Within DFT-HSE06, La4(BH4)2(BO3)3(OH) (C2, no. 5) is found to have a net magnetic moment of 0.00 μB per atom. Within r2SCAN+rVV10, NaLaGeSe4 (I222, no. 23) is found to have a net magnetic moment of 0.00 μB per atom. Li2ZnGa3 (R-3m, no. 166) was studied in DFT-r2SCAN, where its net magnetic moment equals 0.00 μB per atom. SrNbO2N (I4cm) was studied in r2SCAN+rVV10, where its net magnetic moment equals 0.00 μB per atom. Within optB86b-vdW, PbHgBr3 (C2/m, no. 12) is found to have a net magnetic moment of 0.00 μB per atom. Within r2SCAN+rVV10, Nd3Te4 (I-43d) (remark: 4f moments left out) is found to have a net magnetic moment of 0.00 μB per atom. Within r2SCAN+rVV10, RhHg2 (P4/mmm) is found to have a net magnetic moment of 0.00 μB per atom. HfSn2S6 (P-3m1) was studied in r2SCAN+rVV10, where its net magnetic moment equals 0.00 μB per atom. Within DFT-r2SCAN, LiPtCd2 (Fm-3m, no. 225) is found to have a net magnetic moment of 0.00 μB per atom. PbTiGeO5 (C2/c, no. 15) was studied in DFT-r2SCAN, where its net magnetic moment equals 0.00 μB per atom. LiPt2Cu (P-6m2) was studied in DFT-r2SCAN, where its net magnetic moment equals 0.00 μB per atom. Within DFT-r2SCAN, MgRhH (Pmma) is found to have a net magnetic moment of 0.00 μB per atom. LaRe4Si2 (Cmmm) was studied in DFT-r2SCAN, where its net magnetic moment equals 0.00 μB per atom. Pt2Al3Si (Pn-3m, no. 224) was studied in DFT-r2SCAN, where its net magnetic moment equals 0.00 μB per atom. Within r2SCAN+rVV10, CAs2O5 (P213, no. 198) is found to have a net magnetic moment of 0.00 μB per atom. SrLaNi4As2P2 (P4/mmm, no. 123) was studied in DFT-r2SCAN, where its net magnetic moment equals 0.00 μB per atom.